Computed values

| Compound | System | Theory | Remark | Result |
|---|---|---|---|---|
| I4/mcm Zr₂Ni(110)/Fd3̄m YRh₂(111) | - | r2SCAN+rVV10 | - | work of separation W_sep 4.62 J/m^2; shortest interatomic distance across the interface 2.51 Å; Φ(Zr₂Ni) − Φ(YRh₂) 0.23 eV |
| InSb₀.₂₅As₀.₇₅/CdSe heterostructure, pseudomorphic on CdSe(110) | - | HSE06 + SOC | - | valence band offset of InSb0.25As0.75 with respect to CdSe 1.132 eV; calculated energy gap of InSb0.25As0.75 0.080 eV; calculated energy gap of CdSe 1.387 eV |
| MgSe0.9375S0.0625/Ga0.4375In0.5625As heterostructure, pseudomorphic on Ga0.4375In0.5625As(110) | - | HSE06 + SOC | this method failed a lab check: barrier for electrons | conduction band offset of Ga0.4375In0.5625As with respect to MgSe0.9375S0.0625 -1.044 eV |
| P6̄m2 WC(101̄0) deposited on Pnma YF₃(010) | - | r2SCAN+rVV10 with HSE06 band edges | this method failed a lab check: a barrier's change between two metals on one substrate | n-type Schottky barrier height 4.86 eV; p-type Schottky barrier height 5.45 eV |
| Pm-3m SrTiO3(100) on Fm-3m SnF3(100) | - | r2SCAN+rVV10 with HSE06 band edges | - | valence band offset of SrTiO₃ with respect to SnF₃ 0.34 eV; conduction band offset of SrTiO₃ with respect to SnF₃ -0.30 eV |
| HfPt₃/ZnO(0001̄) contact | - | r2SCAN | - | specific interfacial energy 0.85 J/m^2 |
| P3̄1m Li₂ZrF₆(101̄0)/I4/mmm Ca₄As₂O(103) | - | r2SCAN+rVV10 | - | work of separation W_sep 1.02 J/m^2; shortest interatomic distance across the interface 2.24 Å; potential step due to the interface dipole -1.39 eV |
| MgGa₂/AlGaN₂(101̄0) contact | - | r2SCAN with HSE06 band edges | this method failed its lab check | n-type Schottky barrier height 2.42 eV; p-type Schottky barrier height 1.76 eV |
| P-4m2 InGaAs2(112) [zincblende (110)] on P21/c Pb2O3(10-1) | - | r2SCAN+rVV10 | - | work of separation W_sep 1.49 J/m^2; shortest interatomic distance across the interface 1.81 Å; potential step due to the interface dipole -0.03 eV |
| TiZn₃/GaN(0001) contact | - | r2SCAN with HSE06 band edges | this method failed its lab check | n-type Schottky barrier height 0.25 eV; p-type Schottky barrier height 2.90 eV |
| P63/mmc Al5C3N(0001) on F-43m InAs(111)A | - | r2SCAN+rVV10 | - | work of separation W_sep 0.60 J/m^2; shortest interatomic distance across the interface 2.73 Å; potential step due to the interface dipole -0.68 eV |
| TaNi₃/AlGaN₂(0001̄) contact | - | r2SCAN | - | specific interfacial energy 2.99 J/m^2 |
| RhGa on α-Ga2O3(0001) | - | r2SCAN | - | specific interfacial energy 1.58 J/m^2 |
| S in place of Si at the interface of NiSi(101) on Si(111) | 1.95×10¹⁴ per cm² | r2SCAN | an idealized interface; this method failed its lab check | electron injection barrier at the contact 0.24 eV; valence-band Schottky barrier 0.54 eV |
| I4₁/amd WB(001)/Pnma YF₃(010) | - | r2SCAN+rVV10 | - | shortest interatomic distance across the interface 2.50 Å; potential step due to the interface dipole 0.55 eV |
| P-4m2 Ga2AsP(100) [zincblende (110)] on P-4m2 AlGaAs2(100) [zincblende (110)] | - | HSE06 | not checked against measurements | valence band offset of Ga₂AsP with respect to AlGaAs₂ 0.04 eV; conduction band offset of Ga₂AsP with respect to AlGaAs₂ 0.04 eV |